First-principles data

formula	space group	case	functional	remark	isotropic hyperfine coupling constant of ⁶⁷Zn [MHz]	⁶⁷Zn anisotropic hyperfine constant b (A∥ = a + 2b) [MHz]
IGZO	P2/m, monoclinic	Ga–O defect pair (Ga_Zn–O_i), Ga and Zn ordered in rows, charge 0, spin 1/2, about C1 symmetry, nucleus: Zn with 6 O at 2.00 to 2.29 Å, 2.29 Å from the atom with the most spin	hybrid DFT (HSE06)	this charge is never the stable one; the isotropic part lacks core polarization	-10.7	2.13